Compound; Symmetry; Case; Theory; Remark; Result
gas-phase dissociative ionization e⁻ + WCl5(NEt2) → WCl4(NEt2) + Cl⁺ + 2 e⁻; -; -; r2SCAN-D4//ωB97X-D3(BJ); not checked against measurements; 0 K thermochemical threshold energy 15.54 eV
deposition reaction Ti(C6H6)2 + 18 H2 → Ti + 12 CH4 (solid Ti, all other species gaseous); -; -; ωB97M(2) with measured sublimation enthalpies; the same calculation in ωB97M-V missed its lab check; reaction enthalpy ΔH at T = 298 K -11.60 eV
monoclinic HfO2; P21/c, #14; C_O-Y_Hf complex, charge 0, spin 1/2, on the O site with 3 Hf at a mean 2.08 Å, about C1 symmetry, nucleus: Hf with 7 O at 2.04 to 2.24 Å, 3.15 Å from the atom with the most spin; DD-PBE0 on HSE06 geometries; -; spin density integrated over the atom's Voronoi cell 0.010 electrons
Ru2Si; Pnma, #62; isolated [010] wire in vacuum, 0.93 nm in diameter,, modeled as a periodic Ru14Si7 cell of 21 atoms; RPBE on rescaled r2SCAN geometries; not checked against measurements; "excess energy with respect to bulk at 0 K 0.839 eV/atom; effective surface energy γ_eff at 0 K (excess energy per nominal area) 2.36 J/m²"
GaAs; F-43m, #216; Bi replacing As at the Ga-core Frank partial of vacancy type, b = 1/3⟨111⟩, ξ = ⟨110⟩, SF plane (111), best core geometry from the search, supercell length 16.0 Å per defect along the line; r2SCAN meta-GGA; -; "nearest-neighbour distance of Bi in the bulk, charge state 0 2.64 Å; Löwdin partial charge of Bi in the bulk for the 0 charge state 0.20 e; relaxation volume Ω_rel in the bulk for charge state 0 15.7 Å3"
clean bixbyite-type In2O3(111); -; "etch step *OH + *OH → *O + H2O(g) (H2O forming from OH and a neighbouring OH; once the site has reacted with 2 HF), 1.78 nm² surface cell"; r2SCAN+rVV10; "not checked against measurements; a better way to the gas may need less; the product is barely a minimum"; desorption energy E_des of the volatile product 1.34 eV
zircon (ZrSiO4); -; Sr_Si center; r2SCAN with HSE06 band edges + a polaron self-interaction correction; a charge may not be stable; "ZPL energy for electron capture by the -1 charge state 3.87 eV; d_FC (electron capture, initial charge state -1) 1.63 eV; average phonon energy for electron capture in charge state -1 77 meV; classical ΔE_b for nonradiative electron capture at charge -1 0.77 eV; PL FWHM (300 K, electron capture, initial charge -1) 0.88 eV"
the reaction SiH3Cl* → SiH2Cl* + H* on Co/Si-terminated CoSi(100) precovered with 1.9 (EtCp) per nm²; -; 1.56 nm² cell; optB88-vdW//rev-vdW-DF2; "the same calculation in rev-vdW-DF2 missed its lab check on clean surfaces' barriers; it may split as it lands"; E_a from the adsorbed reactant 0.48 eV
amorphous In-Zn-O with In:Zn = 1:3; -; "H atom (neighbours Zn at 1.70 Å (which has 3 O), Zn at 1.84 Å (3 O); nearest O at 2.62 and 2.92 Å) at an O vacancy holding one H (charge +1; as H on metal; the missing O was bonded to 2 In and 2 Zn; nearest metals Zn at 1.9 Å, Zn at 2.2 Å, In at 2.4 Å, In at 2.4 Å and Zn at 3.1 Å)"; r2SCAN meta-GGA; "such values missed their lab check, which had only other elements; a learned potential made the glass"; "C_Q(²H) 0.041 MHz; asymmetry parameter η of the electric field gradient tensor 0.50"
one Ge atom adsorbed on Si(111) with each topmost Si atom capped by a single F; -; -; r2SCAN+rVV10; "a lower site may have been missed; the adatom is metastable, as it's lower once it enters or rearranges the surface; an idealized termination"; "d_min(adatom–F) at the lowest-energy adsorption site 2.36 Å; adatom height at the lowest-energy site, relative to the outermost atom of the clean surface 0.65 Å; abs(μ_spin) on the adatom (Hirshfeld, lowest site) 1.15 μ_B"
AlAs; F-43m; in tension along [210], other stresses relaxed; r2SCAN meta-GGA; -; "lateral strain normal to both the tensile axis and [001] at 1% elongation -0.1 %; lateral strain normal to both the tensile axis and [001] at 2.5% elongation -0.3 %; lateral strain normal to both the tensile axis and [001] at 5% elongation -0.6 %; lateral strain normal to both the tensile axis and [001] at 7.5% elongation -0.8 %; lateral strain normal to both the tensile axis and [001] at 10% elongation -0.8 %; lateral strain normal to both the tensile axis and [001] at 12.5% elongation -0.7 %"
Mo3Al; Pm-3n; randomly placed interstitial O atoms, 12.0 per 100 lattice sites, atoms at rest, averaged over directions; r2SCAN + Kubo-Greenwood on PBEsol geometries; not checked against measurements; "residual electrical resistivity 137 μΩ cm; specific residual resistivity of the defects ρ_0/c 11 μΩ cm per % of sites"
SiGe (F-43m) with Be replacing 1.56% of the Ge atoms (3.7×10²⁰ cm⁻³); -; chemically ordered alloy, periodic neutral impurities, r2SCAN lattice of the undoped host, spin-orbit coupling neglected; LAK on r2SCAN geometries; not checked against measurements; "v_doped/v_undoped (band velocity at the Fermi surface, supercell folding corrected) 0.96; Bloch character of the unfolded band at the Fermi energy 73 %; relative Be weight in the band's Fermi-surface states 4.4 %; pre-doping band weight on the replaced atom at E_F 0.9 %"
the reaction SiH2Cl2* → SiHCl2* + H* on Si-terminated IrSi(011) (axes b < a < c) precovered with 8.9 Cl per nm²; -; 1.57 nm² cell; harmonic transition-state theory on RPBE//rev-vdW-DF2; -; log10 of the reactive sticking coefficient at 300 °C, neglecting site blocking by the layer -24.4
gaseous MnI(CO); -; name: carbonyliodomanganese; G0W0@ωB97X-D3(BJ)//ωB97X-D3(BJ); not checked against measurements; "binding energy of occupied level 1, counted from the highest, with levels of like energy grouped 7.4 eV; binding energy of occupied level 2, counted from the highest, with levels of like energy grouped 9.2 eV; binding energy of occupied level 3, counted from the highest, with levels of like energy grouped 9.3 eV; binding energy of occupied level 4, counted from the highest, with levels of like energy grouped 9.5 eV; binding energy of occupied level 5, counted from the highest, with levels of like energy grouped 9.5 eV; binding energy of occupied level 6, counted from the highest, with levels of like energy grouped 10.2 eV"
hafnon (HfSiO4); -; Si_Hf center, spin-polarized, total moment 1 μB at charge state -1 and 0 μB at charge state -2; DD-r2SCAN + one-dimensional multiphonon theory with HSE06 coupling; "the repulsion is overstated; such values missed their lab check badly, and real capture can be far faster"; direct multiphonon electron capture cross-section at 300 K, charge state -1 3.1e-20 cm²
ordered Hf0.5Zr0.5O2; Pc, #7; Ta_Hf-Y_Hf complex, ordered alloy, lowest-energy configuration for each charge state; DD-r2SCAN; not checked against measurements; "relaxation volume in charge state 0 3.5 Å3; strain derivative of the formation energy in charge state 0 under tensile biaxial strain in the (001) plane -66 meV/%; ∂E_form/∂ε for [100] uniaxial loading with free lateral relaxation, tensile strain positive, charge 0 -21 meV/%"
β-Si3N4(0001) covered with NH2 (6.0 nm⁻²) and NH (6.0 nm⁻²); -; band of the Si-N stretch of NH2 bonded to Si (2 modes per cell) at the reacting site before the step N-HfCl(NH2)2* + NH3 → N-Hf(NH2)3* + HCl (earlier: HfCl4 binds at N-H and loses Cl as HCl, then NH3 replaces the grafted group's Cl with NH2, releasing HCl (twice)), cell area 1.5 nm²; rev-vdW-DF2; "not checked against measurements; less sure, as it couples to atoms that were held"; integrated IR absorption intensity per cell, polarised along the surface normal 68 km/mol
wurtzite GaN; P63mc, #186; B_Ga-F_N complex, charge +1, spin 1/2, about C1 symmetry, nucleus: N with 4 Ga at 1.94 to 1.96 Å, 1.96 Å from the atom with the most spin; HSE06 hybrid DFT; this charge is never the stable one; "¹⁴N principal hyperfine coupling constant (smallest in magnitude) 21.3 MHz; ¹⁴N A-tensor eigenvalue of intermediate magnitude 21.4 MHz; largest-magnitude principal value of the ¹⁴N hyperfine tensor 27.9 MHz; core spin-polarisation contribution to the ¹⁴N Fermi contact term -1.68 MHz"
the aqueous cleavage of the Hf-O bond of Hf(OH)3-OHf(OH)3 (a cluster model of HfO2) by OH⁻; -; 6 further explicit waters, etchant at 1 mol/L, hydrolysis; LC-ωPBE-D3(BJ)/SMD//B3LYP-D4; "this method missed its lab check; the metal has fewer neighbors than in many solids, so may react far more easily than its film; the metal may hold too few waters; ωB97M-V's barriers on metals are below measured ones; forms with a further bridge, which can be much lower, were left out"; "largest free energy barrier at 25 °C measured from the reactants or any preceding minimum 53.3 kJ mol⁻¹; decadic logarithm of the Eyring–Polanyi rate per bond in s⁻¹ at 25 °C with etchant at 1 mol dm⁻³ 3.5"
encounter complex in the gas-phase silyl-transfer reaction between CoCl2 and Si2H6 yielding Co(SiH3)Cl and SiH3Cl; -; quartet spin state; ωB97X-D3(BJ); -; "S − S(separated reactants) at 298 K and 1 bar -139.1 J/(mol K); length of the extra cobalt-hydrogen bond connecting the two reaction partners 1.93 Å; order of the additional cobalt-hydrogen bond between the two reacting species from Mayer analysis 0.21; length of the extra cobalt-silicon bond connecting the two reaction partners 2.75 Å; order of the additional cobalt-silicon bond between the two reacting species from Mayer analysis 0.23; overall charge on the first reactant's atoms by Hirshfeld (stockholder) partitioning -0.25 e"
thermal ALD of CoSi2 on Co/Si-terminated CoSi2(110) from Co(iPr-amd)2, then SiH3Cl; -; doses: 10 Pa for 2 s then 100 Pa for 10 s, with 5 s purges, iPr-amd: N,N'-diisopropylacetamidinate; a mean-field microkinetic model on optB88-vdW//rev-vdW-DF2 (worse than guessing on published processes); "this model missed its lab check; the precursor already loosens a ligand as it lands; the model has no sink for the precursor's carbon, so any that stays limits growth; saturation is unsure, as dense layers rebuild the surface; no growth of CoSi2, with solid Si3N4 favoured; that may be false, as this functional puts deposition too far uphill"; "net growth per cycle (GPC) of Co at 300 °C 0.00 atoms/nm²; net growth per cycle (GPC) of Si at 300 °C 0.00 atoms/nm²"
protonolysis reaction IrClF5(g) + HCl(g) → IrCl2F4(g) + HF(g); -; -; r2SCAN-D4//ωB97X-D3(BJ); "the same calculation in ωB97M-V missed its lab check on transition metals' reaction enthalpies; strong spin-orbit coupling is left out"; ΔH_rxn at 298 K -30.0 kJ mol⁻¹
amorphous Ga-Zn oxide (Ga:Zn = 1:1); -; "O atom (bonded to 3 Ga and 1 Zn; 3.78 Å from the defect) at interstitial H (charge -1; as a hydroxyl; nearest metals Zn at 2.2 Å, Zn at 2.3 Å, Ga at 2.4 Å, Ga at 2.5 Å and Zn at 2.6 Å)"; r2SCAN meta-GGA; "such values missed their lab check; a learned potential made the glass; metals trap two of the electrons; includes a lasting rearrangement of the glass; the sign means little, as η is near 1"; "electric quadrupole coupling constant C_Q of the O-17 nucleus -2.68 MHz; asymmetry parameter η of the electric field gradient tensor 0.97"